With r2SCAN meta-GGA, we obtain for intermetallic WRh [P4/mmm, tetragonal] a compression modulus of 317 GPa.
With SevenNet-l3i5 (machine-learned potential), we obtain for As₂CdO₆Pb [R3, rhombohedral] a formation energy per atom of -1.05 eV/atom.
Calculations on ordered InP₀.₇₅As₀.₂₅ [R3̄m, rhombohedral] with SCAN+rVV10 yield a formation energy per atom of -0.06 eV/atom.
With DFT (PBEsol), we obtain for intermetallic PtCd₅ [Cmmm, orthorhombic] (in the unit cell of PtAu₅) (remark: without LO-TO splitting) a highest phonon wavenumber at q = 0 (without LO–TO splitting) of 197 cm-1.
Calculations on the magnesium scandium niobium oxide Mg₂ScNbO₆ [C2/m, monoclinic] with DFT (PBEsol) (remark: doubtful: two programs disagree under PBEsol) yield a lowest optical phonon frequency at Γ (imaginary shown as negative) of 35.96 cm-1.
With DFT (PBEsol), we obtain for Sr3Ca3CoCu2Al3 [Cm] (remark: without LO-TO splitting) a highest phonon wavenumber at q = 0 (without LO–TO splitting) of 303 cm-1.
Calculations on the potassium cadmium phosphide KCdP [P6̄m2, hexagonal] with PET-OMat-S (machine-learned potential) yield an average volume per atom of 29.2 Å3/atom.
With r2SCAN meta-GGA, we obtain for Hg₇Se₆Te [R3m, rhombohedral] (in the unit cell of Cd₇Se₆Te) a calculated band gap of 0.00 eV.